With HSE06+SOC, we obtain for n-type conduction in SrLa2Se4 in I-42d, #122 a thermopower at 900 K for a doping level of 1e+18 cm⁻³ of -694 μV/K, a thermopower at 900 K for a doping level of 1e+19 cm⁻³ of -497 μV/K, a thermopower at 900 K for a doping level of 1e+20 cm⁻³ of -312 μV/K and a thermopower at 900 K for a doping level of 1e+21 cm⁻³ of -161 μV/K.